* F2 K1 Tl1 in R-3m: PET-MAD-S 1.6 (machine-learned potential) bulk modulus B_0 35 GPa
* Al3 In2 P2 Sb3 in R3m: PET-OMat-S (machine-learned potential) lowest ω_opt(Γ) (< 0 if imaginary) 31.23 cm-1
* Ag1 Ge2 Na1 Pt1 in I-4m2: PBEsol formation energy -0.2 eV/atom
* Co1 Ga1 Mn2 in F-43m, +2.4% biaxial strain in (111), no Poisson relaxation: SevenNet-l3i5 (machine-learned potential) lowest ω_opt(Γ) (< 0 if imaginary) 19.41 cm-1
* Co7 In1 in Fm-3m: PBEsol (remark: without LO-TO splitting) maximum zone-center phonon frequency (no LO-TO splitting) 314 cm-1
* Ta2Nb2V2AsP5 in Cm: rSCAN (remark: doubtful: it includes the strain energy of another functional's geometry) formation energy -0.9 eV/atom
* PtPdNi2Si2 in P4mm, -1.6% uniaxial strain along [001]: HSE06 N(E) within ~0.2 eV of E_F 0.098 states/eV per atom, total energy per atom referenced to zero strain 3.051 meV/atom, σ (uniaxial, tension positive) -4.680 GPa
* Ti3Ni in P4/mmm, on the lattice of Zr3Ni: OFR2 N(E) within ~0.2 eV of E_F 1.695 states/eV per atom, average band velocity magnitude at E_F 1.597 10⁵ m/s
* Ag1 Al2 Cu1 O4 in P-6m2: PET-OMAD-S (machine-learned potential) bulk modulus B_0 172 GPa
* As1 Bi1 Se2 Te1 in P2_1/m, pressure: 3 GPa: vdW-DF2 cell volume per atom 30 A^3/atom
* MgHgZnCdTe4 in Cm, -3% biaxial strain in the (010) plane: HSE06 theoretical E_g^dir 1.391 eV, total energy per atom referenced to zero strain 12.21 meV/atom, mean in-plane stress σ_∥ (positive = tensile) -1.894 GPa
* HfZrRu2Bi2 in P-4m2: HSE06 bulk modulus B_0 142 GPa